DFT results

Formula	Space group	experimental value	Theory	Remark	Result
monoclinic wolframite-type CuWO4	P2/c	-	r²SCAN	-	ω_max 935 cm⁻¹; ωLO,max at Γ 935 cm⁻¹; ⟨ωph⟩ 383 cm⁻¹; Debye characteristic temperature from the first moment of the phonon spectrum 734 K; width of the largest phonon bandgap 46 cm⁻¹; vibrational energy at 0 K 71.2 meV/atom
K2NaAlF6	Fm-3m	-	r²SCAN	-	ω_max 666 cm⁻¹; ωLO,max at Γ 666 cm⁻¹; ⟨ωph⟩ 271 cm⁻¹; Debye characteristic temperature from the first moment of the phonon spectrum 519 K; width of the largest phonon bandgap 91 cm⁻¹; vibrational energy at 0 K 50.4 meV/atom
CdS	P6_3mc	CdS (wurtzite, P63mc): Debye temperature 219 K (0 K)	r2SCAN+rVV10	-	ω_max 301 cm⁻¹; ⟨ωph⟩ 175 cm⁻¹; Debye characteristic temperature from the first moment of the phonon spectrum 335 K; width of the largest phonon bandgap 87 cm⁻¹; vibrational energy at 0 K 32.5 meV/atom; specific heat at constant volume at 298 K 0.320 J/(g K)
Co3AgBa2F12	C2/m	-	r2SCAN+U	-	ω_max 674 cm⁻¹; ωLO,max at Γ 674 cm⁻¹
HfSe3	P2_1/m	-	r2SCAN+rVV10	-	ω_max 310 cm⁻¹; ωLO,max at Γ 293 cm⁻¹; ⟨ωph⟩ 145 cm⁻¹; Debye characteristic temperature from the first moment of the phonon spectrum 278 K; width of the largest phonon bandgap 57 cm⁻¹; vibrational energy at 0 K 27.0 meV/atom
V4SiTe4	Pbam	-	r2SCAN+rVV10	-	ω_max 650 cm⁻¹; ⟨ωph⟩ 203 cm⁻¹; Debye characteristic temperature from the first moment of the phonon spectrum 389 K; width of the largest phonon bandgap 13 cm⁻¹; vibrational energy at 0 K 37.7 meV/atom; specific heat at constant volume at 298 K 0.274 J/(g K)
Mo4Ni2C	Fd-3m	-	r²SCAN	-	ω_max 664 cm⁻¹; ⟨ωph⟩ 250 cm⁻¹; Debye characteristic temperature from the first moment of the phonon spectrum 479 K; width of the largest phonon bandgap 260 cm⁻¹; vibrational energy at 0 K 46.4 meV/atom; specific heat at constant volume at 298 K 0.295 J/(g K)
Ni2CuAgF8	Cmmm	-	r2SCAN+U	has imaginary modes; may be too low, without LO-TO splitting	ω_max 516 cm⁻¹
ordered Mg0.5Hg0.5Se	Cm	-	r2SCAN+rVV10	-	ω_max 315 cm⁻¹; ωLO,max at Γ 315 cm⁻¹; ⟨ωph⟩ 147 cm⁻¹; Debye characteristic temperature from the first moment of the phonon spectrum 281 K; width of the largest phonon bandgap 88 cm⁻¹; vibrational energy at 0 K 27.3 meV/atom
SnB4S7	Pmn21	-	r²SCAN	-	ω_max 774 cm⁻¹; ⟨ωph⟩ 385 cm⁻¹; Debye characteristic temperature from the first moment of the phonon spectrum 738 K; width of the largest phonon bandgap 85 cm⁻¹; vibrational energy at 0 K 71.5 meV/atom; specific heat at constant volume at 298 K 0.571 J/(g K)
CoTeO3	Pnma	-	r2SCAN+U	-	ω_max 723 cm⁻¹; ωLO,max at Γ 723 cm⁻¹; ⟨ωph⟩ 318 cm⁻¹; Debye characteristic temperature from the first moment of the phonon spectrum 609 K; width of the largest phonon bandgap 88 cm⁻¹; vibrational energy at 0 K 59.1 meV/atom
Pd3(AsO4)2	P-1	-	r²SCAN	-	ω_max 899 cm⁻¹; ωLO,max at Γ 899 cm⁻¹; ⟨ωph⟩ 383 cm⁻¹; Debye characteristic temperature from the first moment of the phonon spectrum 734 K; width of the largest phonon bandgap 60 cm⁻¹; vibrational energy at 0 K 71.1 meV/atom
SrNi(CN)4·5H2O	C2/m	-	r2SCAN+rVV10	-	ω_max 3783 cm⁻¹; ⟨ωph⟩ 947 cm⁻¹; Debye characteristic temperature from the first moment of the phonon spectrum 1816 K; width of the largest phonon bandgap 1156 cm⁻¹; vibrational energy at 0 K 176.1 meV/atom; specific heat at constant volume at 298 K 1.08 J/(g K)
Cd2MgSe3	Imm2	-	r2SCAN+rVV10	-	ω_max 308 cm⁻¹; ωLO,max at Γ 308 cm⁻¹; ⟨ωph⟩ 147 cm⁻¹; Debye characteristic temperature from the first moment of the phonon spectrum 281 K; width of the largest phonon bandgap 75 cm⁻¹; vibrational energy at 0 K 27.3 meV/atom
MoScO4F	C2/m	-	r²SCAN	-	ω_max 1006 cm⁻¹; ωLO,max at Γ 1006 cm⁻¹; ⟨ωph⟩ 368 cm⁻¹; Debye characteristic temperature from the first moment of the phonon spectrum 707 K; width of the largest phonon bandgap 286 cm⁻¹; vibrational energy at 0 K 68.5 meV/atom
cubic ZrOS	-	-	r²SCAN	-	ω_max 626 cm⁻¹; ωLO,max at Γ 626 cm⁻¹; ⟨ωph⟩ 302 cm⁻¹; Debye characteristic temperature from the first moment of the phonon spectrum 580 K; width of the largest phonon bandgap 125 cm⁻¹; vibrational energy at 0 K 56.2 meV/atom
ZnBe3Te4	P-43m	-	r²SCAN	-	ω_max 498 cm⁻¹; ωLO,max at Γ 498 cm⁻¹; ⟨ωph⟩ 235 cm⁻¹; Debye characteristic temperature from the first moment of the phonon spectrum 450 K; width of the largest phonon bandgap 169 cm⁻¹; vibrational energy at 0 K 43.7 meV/atom
Mg6Se5S	C2/m	-	r²SCAN	-	ω_max 341 cm⁻¹; ⟨ωph⟩ 176 cm⁻¹; Debye characteristic temperature from the first moment of the phonon spectrum 337 K; width of the largest phonon bandgap 0 cm⁻¹; vibrational energy at 0 K 32.7 meV/atom; specific heat at constant volume at 298 K 0.489 J/(g K)
K2S	Fm-3m	-	r2SCAN+rVV10	-	ω_max 242 cm⁻¹; ωLO,max at Γ 242 cm⁻¹; ⟨ωph⟩ 130 cm⁻¹; Debye characteristic temperature from the first moment of the phonon spectrum 250 K; width of the largest phonon bandgap 9 cm⁻¹; vibrational energy at 0 K 24.3 meV/atom
ScCoC2	P4/nmm	-	r²SCAN	-	ω_max 1202 cm⁻¹; ⟨ωph⟩ 423 cm⁻¹; Debye characteristic temperature from the first moment of the phonon spectrum 811 K; width of the largest phonon bandgap 503 cm⁻¹; vibrational energy at 0 K 78.6 meV/atom; specific heat at constant volume at 298 K 0.560 J/(g K)
CuBO4H4Cl	P4/n	-	r²SCAN	-	ω_max 3584 cm⁻¹; ωLO,max at Γ 3584 cm⁻¹; ⟨ωph⟩ 913 cm⁻¹; Debye characteristic temperature from the first moment of the phonon spectrum 1751 K; width of the largest phonon bandgap 2190 cm⁻¹; vibrational energy at 0 K 169.7 meV/atom
Eu2SmLiO4	Pnma	-	r²SCAN	may be too low, without LO-TO splitting	ω_max 644 cm⁻¹
Cs2S2O3·H2O	C2/m	-	r²SCAN	-	ω_max 3543 cm⁻¹; ωLO,max at Γ 3535 cm⁻¹; ⟨ωph⟩ 594 cm⁻¹; Debye characteristic temperature from the first moment of the phonon spectrum 1139 K; width of the largest phonon bandgap 1797 cm⁻¹; vibrational energy at 0 K 110.4 meV/atom
Fe2Sr2OSe2F2	I4/mmm	-	r²SCAN	-	ω_max 477 cm⁻¹; ⟨ωph⟩ 188 cm⁻¹; Debye characteristic temperature from the first moment of the phonon spectrum 360 K; width of the largest phonon bandgap 6 cm⁻¹; vibrational energy at 0 K 34.9 meV/atom; specific heat at constant volume at 298 K 0.415 J/(g K)